{"compound": "non-crystalline InGaZnO4 formed by cooling at 270 kelvin per picosecond", "system": "O atom (bonded to 2 In and 2 Zn; 2.96 Å from the defect) at interstitial H (charge +1; as a hydroxyl; nearest metals Zn at 2.4 Å, Zn at 2.5 Å, Zn at 2.6 Å, Ga at 2.6 Å and In at 2.6 Å)", "method": "r²SCAN", "remark": "such values missed their lab check; a learned potential made the glass", "electric quadrupole coupling constant C_Q of the O-17 nucleus [MHz]": -2.12, "EFG tensor asymmetry": 0.28}